Computed values

Hg2Cd4S5Te (space group C222), F_i⁰, 24-atom simulation cell / HSE06 / calculated largest gap near E_F: 1.435 eV / calculated occupied-unoccupied gap: 0.000 eV
Sc9Bi3C2N (space group P-3m1) / PET-OMat-S (machine-learned potential) / bulk elastic modulus: 91 GPa
intermetallic PdAu2Zn5 (space group C2/m), Pt_Pd, 1 out of 4 / N12 (remark: doubtful: it includes the strain energy of another functional's geometry) / ΔE_sub: -0.10 eV
CrNi3Te4 (chromium nickel telluride) (space group P-43m), Ni_Cr⁰, 32-atom simulation cell / r2SCAN / density of states within about 0.4 eV of the Fermi energy: 0.729 states/eV per atom / DOS spin polarization near E_F: 7.12 % / net magnetic moment of the simulation cell (spin only): 4.246 μ_B / largest local magnetic moment (spin contribution): 2.905 μ_B
In8PAs6Sb (space group Pmm2), V_In⁰ (next to 2 As, 1 P and 1 Sb), relative to the pure elements, supercell of 32 atoms / HSE06 (remark: doubtful: it includes the strain energy of another functional's geometry) / energy of formation: 3.29 eV
RbMgSb (rubidium magnesium antimonide) (space group P4/nmm) / HSE06 / formation energy per atom: -0.68 eV per atom
intermetallic NbCoCuIn (space group F-43m), (110) surface plane, thickness t = 4.3 Å / r2SCAN / ⟨d_NN⟩: 2.531 Å / distance between the top and bottom atomic planes of the slab: 2.935 Å / minimum interatomic distance: 2.360 Å
Cs2CdTe2 (space group Ibam) / LDA (remark: doubtful: it includes the strain energy of another functional's geometry) / formation energy per atom: -0.89 eV per atom
H2Pb3O3I2 (space group P-1), V_H⁰, relative to the pure elements, supercell of 40 atoms / r2SCAN+rVV10 / energy of formation: 2.21 eV
Ta8CoNi3Al12 (space group R-3m) / EAM (force field) (remark: doubtful: it relaxed to a cell whose proportions differ from the given one's by over 8%) / elastic constant C44: 33.85 GPa / maximum zone-centre vibrational frequency of the computational cell: 452.0 cm-1 / mixing enthalpy with respect to R-3m Ta2NiAl3 and R-3m Ta2CoAl3: -0.009 meV atom⁻¹ / Hill-averaged Poisson ratio: 0.367 / speed of sound (longitudinal, polycrystalline): 4.454 km s⁻¹ / transverse wave speed c_T in a polycrystalline solid: 2.042 km s⁻¹
BaZn3P3 (barium zinc phosphide) (space group Pm-3n) / PBEsol / density of states within about 0.4 eV of the Fermi energy: 0.177 states/eV per atom
intermetallic Co2Al3 (space group I4/mmm), (001) surface plane, thickness t = 14.1 Å / v2-sregTM / density of states within about 0.2 eV of the Fermi energy: 0.276 states/eV per atom / DOS spin polarization near E_F: 62.97 % / largest local magnetic moment (spin contribution): 0.717 μ_B
Cu4MnTe4 (space group I-42m), Re substituting for Mn, 1 in 4 / HSE06 / net magnetic moment of the simulation cell (spin only): 12.15 μ_B / largest local magnetic moment (spin contribution): 4.367 μ_B
intermetallic Pt3Cu4 (space group I4/mmm), (101) surface plane, thickness t = 8.2 Å / HSE06 (remark: doubtful: it includes the strain energy of another functional's geometry) / surface formation energy: 1.81 J/m²
SrAl2 (space group P6/mmm), (11-20) surface, 9.3 Å film / PBEsol (remark: doubtful: the reference from which the result counts may be unsound) / surface formation energy: 1.08 J/m²
intermetallic Ti2Ni (space group Fd-3m) / optPBE-vdW / formation energy per atom: -0.28 eV per atom [experimental value: formation enthalpy -80.8 kJ/mol (cubic, 298 K)]
intermetallic PdAuAg4 (space group C2/m), (100) surface plane, thickness t = 4.3 Å / EAM (force field) / surface formation energy: 1.09 J/m²
CaZnCl4 (calcium zinc chloride) (space group I41/a) / SevenNet-0 (machine-learned potential) / atomic volume: 24.3 Å^3/atom
Mg2Pb2SnS5 (magnesium lead tin sulfide) (space group R3m), (11-20) surface plane, thickness t = 5.9 Å / r2SCAN / EA: 3.77 eV
intermetallic Ir3Cu2 (space group R-3m), (0001) surface plane, thickness t = 10.7 Å / HSE06 / work function: 6.01 eV
Mo3Ta3CN3 (space group P4mm), vanadium substitutional on Mo (next to 2 N), 1 out of 12 / r2SCAN+SOC / density of states within about 0.4 eV of the Fermi energy: 0.412 states/eV per atom
In5Sb2PS3 (space group Pmm2) / HSE06 / calculated band-gap energy: 0.82 eV
Zr2VPt (space group P4/mmm), neutral Pt vacancy, 32-atom cell, from the pure elements / SevenNet-l3i5 (machine-learned potential) / energy of formation: 2.32 eV
TaO2F (tantalum dioxyfluoride) (space group Imma), Ti_Ta, 1 out of 8 / HSE06 / ΔE_sub: 2.86 eV